Calculated properties

harmonic transition-state theory on RPBE//rev-vdW-DF2 gives AlF2I_ads → AlF2_ads + I_ads on aluminum-terminated Ni2Al3(10-11) a log10 of the forward rate constant in s⁻¹ (200 °C) of 9.8, a log10 of the forward rate constant in s⁻¹ (300 °C) of 10.3, a log10 of the forward rate constant in s⁻¹ (400 °C) of 10.7, a log10 of the backward rate constant in s⁻¹ (300 °C, per site at unit coverages) of 9.4 and a log10 of the reaction probability per collision from the gas (300 °C) of 0.0.
rev-vdW-DF2//r²SCAN+rVV10 gives the ligand transfer O* + CCl4 → O-CCl3* + Cl*, which hands Cl to a top Ca atom (originally bonded to 5 O) on bare CaO(100) (1.37 nm² cell) (remark: not checked against measurements) a reaction energy (from the separated reactants to the product) of -2.59 eV.
r2SCAN gives an O atom (bonded to 4 Zn; 3.11 Å from the defect) at interstitial H (charge -1; as a hydroxyl; nearest metals Zn at 2.3 Å, Zn at 2.5 Å, Zn at 2.5 Å, Zn at 2.6 Å and Zn at 2.9 Å) in non-crystalline In–Ga–Zn oxide with [In]:[Ga]:[Zn] = 1:1:4 (remark: such values missed their lab check; a learned potential made the glass; metals trap two of the electrons, and in HSE06 such forms are almost never as stable as charge +1; includes a lasting rearrangement of the glass) a quadrupole coupling C_Q of ¹⁷O of -1.92 MHz and a field-gradient asymmetry η of 0.51.
LC-ωPBE-D3(BJ)/SMD//B3LYP-D4 gives Si–H bond cleavage in the silicon cluster model Si(SiH3)3-H by OH⁻ in aqueous solution (1 extra explicit H2O, 1 M etchant, associative mechanism) (remark: this method missed its lab check; the change with temperature is unreliable; with so few waters the barrier may be far off) a log10 of the Eyring rate per bond in s⁻¹ (80 °C, 1 mol/L of etchant) of 3.1.
transition-state theory on PBEsol with r²SCAN+rVV10's prefactor predicts that a single Ta adatom at a B step (with a triangular microfacet) of Re(0001) (remark: the same calculation in r2SCAN+rVV10 missed its lab check on barriers) has a rate per path of hopping on the terrace (25 °C) of 5e+07 s⁻¹, a rate per path of hopping on the terrace (100 °C) of 4.1e+08 s⁻¹, a rate per path of hopping on the terrace (250 °C) of 4.6e+09 s⁻¹ and a rate per path of hopping on the terrace (400 °C) of 1.7e+10 s⁻¹.
optB88-vdW on rev-vdW-DF2 geometries predicts that an ordered monolayer of the alcohol C12H26O (R-OH → RO* + ½ H2, R = dodecyl) on unmodified copper (100) (4.51 molecules/nm², 2 per cell) (remark: not checked against measurements) has a reaction energy per molecule (from the uncoated surface and the gas, negative if favourable) of -1.83 eV.
ωB97M-V/C-PCM//B3LYP-D4 gives the aqueous-phase hydrolysis of the Ge-Si linkage by water in the GeH2(SiH3)-SiH3 cluster representing SiGe (+6 explicit H2O, pure H2O, direct, no adduct) (remark: this method missed its lab check; no saddle was found, so a constrained structure stands in for it) a Gibbs energy of the first transition state relative to the separated reactants (Ge-O forms, Ge-Si breaks and 2 H transfers, 25 °C) of 204.5 kJ/mol.
CCSD(T)//ωB97X-D3(BJ) gives the gas-phase dissociation RhCp(C2H4) → Rh(C2H4) + Cp (remark: not checked against measurements; some of this molecule's thresholds have a large triples correction) a bond dissociation energy at 0 K of 3.53 eV.